Computed values

Compound & Space group & System & Theory & Remark & Result \\
\hline
MnCoNi$_{2}$ & Pmmm & (001) in-plane biaxial strain of -2.4% & PBE & not the ground state & net magnetic moment μ 1.47 Bohr magnetons per atom \\
gold(I) iodide & P6$_{3}$mc & - & HSE06+D3(BJ) & - & computed minimum direct band gap 0.715 eV \\